* (101)-oriented alpha-cristobalite SiO2 with 4.9 Q3 Si-OH surface sites per nm², band of the Si-O stretch of OH bonded to Si (2 modes per cell) at the reacting site after the step O-HfBr3* + NH3 → O-HfBr2(NH2)* + HBr (earlier: HfBr4 binds at O-H and loses Br as HBr), cell area 1.6 nm²: HSE06-D3(BJ) (remark: the product may have lower forms) ⟨d⟩ of the stretching bonds 1.609 Å